At the MACE-MPA-0 (machine-learned potential) level, HfTaSi (hafnium tantalum silicide) [No. 127] shows a bulk modulus B0 of 176 GPa.

At the PBEsol level, CsZnAs [P4/nmm] shows a bulk modulus B0 of 18 GPa.

At the PET-OMat-S (machine-learned potential) level, Fe3B4 (iron boride) [No. 71] shows a bulk modulus B0 of 275 GPa.

According to SevenNet-l3i5 (machine-learned potential), Sr2PbS3 (strontium lead sulfide) [No. 15] has a bulk modulus B0 of 50 GPa.

At the MACE-MPA-0 (machine-learned potential) level, the Pt-Ag compound PtAg3 [No. 166] shows a bulk modulus B0 of 117 GPa.

At the PBEsol level, Ti2NbB4 [Immm] shows a bulk modulus B0 of 254 GPa.

At the HSE06 level, La2PoTe [No. 123] shows a bulk modulus B0 of 56 GPa.

According to SevenNet-0+D3(BJ) (machine-learned potential), W2Mo3S10 [Cm] has a bulk modulus B0 of 70 GPa.

At the MACE-MPA-0 (machine-learned potential) level, Hf5Zr2N7 (hafnium zirconium nitride) [No. 139] shows a bulk modulus B0 of 273 GPa.

According to HSE06, Na6TeSeH2 [Fm-3m] has a bulk modulus B0 of 30 GPa.

At the PBEsol level, SrAu2Ga2Sn [P-3m1] shows a bulk modulus B0 of 62 GPa.

At the r2SCAN level, CsKTeSe [No. 156] shows a bulk modulus B0 of 13 GPa.

According to PET-OMAD-S (machine-learned potential), AgSbS2 [P2/c] has a bulk modulus B0 of 50 GPa.

According to PBEsol, the Pt-Pd-Cu compound PtPd3Cu3 [No. 148] has a bulk modulus B0 of 199 GPa.

At the SevenNet-0 (machine-learned potential) level, Sr2Cu3AuSn4 [P1] shows a bulk modulus B0 of 55 GPa.

According to LDA, Li4CuNCl2 [No. 71] has a bulk modulus B0 of 45 GPa.